gas-phase dissociative ionization e⁻ + LaCl3(SMe2) → LaCl2(SMe2)⁺ + Cl + 2 e⁻; r²SCAN-D4//ωB97X-D3(BJ) (remark: not checked against measurements); thermochemical threshold energy at 0 K 10.57 eV
the gas-phase reaction SnMe3(NEtMe) → SnMe3(NHMe) + C2H4; PBE0-D3(BJ) (remark: not checked against measurements); reaction enthalpy at 298 K 92.1 kJ/mol; reaction entropy at 298 K and 1 bar 176 J/(mol K)
amorphous GaZnO_x (Ga/Zn = 2/1), O atom (neighbours Ga at 1.86 Å (which has 4 O), Ga at 1.91 Å (5 O), Ga at 1.98 Å (4 O); 2.23 Å from the defect) at an O vacancy holding one H (charge +1; as H on metal; the missing O was bonded to 3 Ga; nearest metals Ga at 1.8 Å, Ga at 2.0 Å, Ga at 2.3 Å, Zn at 3.2 Å and Ga at 3.3 Å); LAK ΔSCF on r²SCAN geometries (remark: not checked against measurements; a learned potential made the glass; without the cell's charged background, about 0.2 eV higher per unit of positive charge); core-level O 1s binding-energy shift (relative to its element's mean in the defect-free film) 0.63 eV
amorphous HfO2 surface bearing 6.7 OH groups per nm², tris(dimethylamino)(methyl)silane adsorbed, 1.19 nm² cell; rev-vdW-DF2//r²SCAN+rVV10 (remark: not checked against measurements; one patch of a glass that a learned potential made); molecular adsorption energy (negative if bound) -1.04 eV
amorphous indium gallium zinc oxide with an atomic ratio of In:Ga:Zn = 2:1:1, H on metal at interstitial H (charge -1); r2SCAN meta-GGA (remark: such values missed their lab check, which had only other elements; a learned potential made the glass; some sites include a lasting rearrangement of the glass; most sites probably have a lower form); size of the quadrupole coupling C_Q of ²H (mean over 27 sites) 0.059 MHz; size of the quadrupole coupling C_Q of ²H (lowest of 27 sites) 0.030 MHz; size of the quadrupole coupling C_Q of ²H (highest of 27 sites) 0.083 MHz; scatter (1σ) of the size of the quadrupole coupling C_Q of ²H (over 27 sites) 0.016 MHz; size of the quadrupole coupling C_Q of ²H (mean over the 3 sites where it's bonded to 1 In) 0.056 MHz; size of the quadrupole coupling C_Q of ²H (mean over the 5 sites where it's bonded to 2 In) 0.061 MHz
(010) surface of NiSi (indexed in Pnma with b as the shortest axis), initially clean, following adsorption of 7.1 chlorine atoms per nm², 1.13 nm² cell; r²SCAN+rVV10 (remark: a rebuilt layer, which a real surface needn't reach; the starting surface has a lower form); mean Bader charge before the modification (surface Ni bonded to 1 Cl of the added atoms) -0.41 e; mean Bader charge after the modification (surface Ni bonded to 1 Cl of the added atoms) -0.24 e; mean length of the intact back bonds to Si before the modification (surface Ni bonded to 1 Cl of the added atoms) 2.278 Å; mean length of the intact back bonds to Si after the modification (surface Ni bonded to 1 Cl of the added atoms) 2.267 Å
the transition state of the gas-phase reaction Hf(CH3O)3Cp + cyclo[NHSiH2NHSiH2] → Hf(NHSiH2NHSiH2(cyclo[CHCHCHCHCH]))(CH3O)3, singlet path; second reactant: a molecular model of a silazane ring of two Si; surface modeled: silicon nitride; ωB97X-D3(BJ) (remark: another of the model's groups binds in the highest saddle, which may lie too low); magnitude of the imaginary frequency 102 cm-1; Hf-Si distance (additional bond between the two reactants) 2.97 Å; Hf-Si Mayer bond order (additional bond between the two reactants) 0.21; Hf-H distance (additional bond between the two reactants) 2.25 Å; Hf-H Mayer bond order (additional bond between the two reactants) 0.19; C-Si distance (additional bond between the two reactants) 2.42 Å
the gas-phase dissociative ionization e⁻ + C3F6 → C2F3 + CF3⁺ + 2 e⁻, parent molecule: hexafluoropropene; PBE0-D3(BJ)//ωB97X-D3(BJ); thermochemical threshold energy at 0 K 13.59 eV
amorphous indium gallium zinc oxide with an atomic ratio of In:Ga:Zn = 1:3:6, Ga atom (bonded to 4 O; 3.88 Å from the defect) at an O vacancy holding one H (charge +1; as H on metal; the missing O was bonded to 1 In and 2 Zn; nearest metals Zn at 1.9 Å, In at 2.1 Å, Zn at 2.4 Å, Zn at 3.0 Å and Zn at 3.0 Å); r2SCAN meta-GGA (remark: not checked against measurements; a learned potential made the glass; without the cell's charged background, about 0.2 eV higher per unit of positive charge; with the core hole its sign may differ); initial-state Ga 1s binding-energy shift (relative to its element's mean in the defect-free film) 0.21 eV; initial-state Ga 1s binding-energy shift (relative to the same atom without the defect) 0.06 eV
amorphous indium gallium zinc oxide with an atomic ratio of In:Ga:Zn = 1:3:2, O atom (bonded to 1 Ga and 2 Zn; 3.56 Å from the defect) at interstitial H (charge +1; as a hydroxyl; nearest metals Ga at 2.4 Å, Ga at 2.5 Å, Ga at 2.5 Å, Ga at 2.7 Å and In at 3.2 Å); LAK on r²SCAN geometries (remark: such values missed their lab check; a learned potential made the glass); quadrupole coupling C_Q of ¹⁷O 4.74 MHz
bare RuAl(110), Cl atom (in Cl4Ta; bonded to Ta; one of 2 alike) of reacted TaCl5 (split into Cl4Ta (on Al and Ru) and Cl (on Al and Ru)), coverage 1.00 per nm²; r²SCAN ΔSCF on r²SCAN+rVV10 geometries (remark: not checked against measurements; other products may be lower); core-level Cl 2p3/2 binding-energy shift (relative to Cl bonded to Ta in gaseous TaCl5, the mean over its unlike such atoms, after adding the adsorbate-free surface's work function) -2.62 eV; initial-state part of the Cl 2p3/2 shift (relative to Cl bonded to Ta in gaseous TaCl5, the mean over its unlike such atoms, after adding the adsorbate-free surface's work function) -0.61 eV; final-state (screening) part of the Cl 2p3/2 shift (relative to Cl bonded to Ta in gaseous TaCl5, the mean over its unlike such atoms, after adding the adsorbate-free surface's work function) -2.01 eV
gas-phase reaction Se(NiPr2)2 → Se(NiPr2) + NiPr2; a collision-limit estimate on r²SCAN-D4//PBE0-D3(BJ) (remark: not checked against measurements); log10 of an upper bound on the high-pressure rate constant in s⁻¹ (200 °C) 6.7; log10 of an upper bound on the high-pressure rate constant in s⁻¹ (300 °C) 9.1; log10 of an upper bound on the high-pressure rate constant in s⁻¹ (400 °C) 10.9